DFT results

With r2SCAN, we obtain for Cu1 Hf1 Sn2 in #129 an average Bader volume of Hf of 16.1 Å3, an average Bader volume of Cu of 14.7 Å3 and an average Bader volume of Sn of 24.1 Å3. With r2SCAN, we obtain for Ga1 In2 Mg9 in #123 an average Bader volume of Mg of 10.8 Å3, an average Bader volume of In of 54.6 Å3 and an average Bader volume of Ga of 51.4 Å3. Calculations on Ga1 Mg2 Pd2 in #15 with r2SCAN yield an average Bader volume of Mg of 6.5 Å3, an average Bader volume of Pd of 26.8 Å3 and an average Bader volume of Ga of 19.6 Å3. With r²SCAN+rVV10, we obtain for Cd1 Cl6 Rb1 Ru1 in #5 an average Bader volume of Rb of 28.6 Å3, an average Bader volume of Cd of 16.1 Å3, an average Bader volume of Ru of 13.4 Å3 and an average Bader volume of Cl of 30.5 Å3. With r²SCAN+rVV10, we obtain for Cs1 Rb1 S2 Sn1 Te1 in #12 an average Bader volume of Cs of 40.4 Å3, an average Bader volume of Rb of 29.9 Å3, an average Bader volume of Sn of 21.0 Å3, an average Bader volume of Te of 54.5 Å3 and an average Bader volume of S of 38.2 Å3. With r2SCAN, we obtain for Ac1 Ga1 O5 Zr1 in #15 an average Bader volume of Ga of 9.0 Å3, an average Bader volume of Ac of 21.8 Å3, an average Bader volume of Zr of 10.0 Å3 and an average Bader volume of O of 15.0 Å3. With r2SCAN, we obtain for Er2Mo2C3 in C2/m an average Bader volume of Er of 14.8 Å3, an average Bader volume of Mo of 16.1 Å3 and an average Bader volume of C of 13.1 Å3. With r2SCAN, we obtain for Fe1 Mn1 Zr2 in #123 an average Bader volume of Zr of 16.0 Å3, an average Bader volume of Mn of 20.1 Å3 and an average Bader volume of Fe of 18.9 Å3. With r2SCAN, we obtain for Cd1 Ce1 Tl1 in #194 an average Bader volume of Ce of 24.6 Å3, an average Bader volume of Cd of 25.4 Å3 and an average Bader volume of Tl of 31.9 Å3. With r2SCAN, we obtain for Bi5 Cu4 S10 in #12 an average Bader volume of Bi of 23.0 Å3, an average Bader volume of Cu of 13.1 Å3 and an average Bader volume of S of 25.1 Å3. Calculations on Br4 Co1 K1 in #70 with r²SCAN+U+rVV10 yield an average Bader volume of K of 21.1 Å3, an average Bader volume of Co of 12.6 Å3 and an average Bader volume of Br of 41.4 Å3. With r2SCAN, we obtain for Ba2 In1 Ir2 Sn3 in #8 an average Bader volume of Ba of 27.7 Å3, an average Bader volume of Ir of 26.8 Å3, an average Bader volume of In of 25.4 Å3 and an average Bader volume of Sn of 26.5 Å3.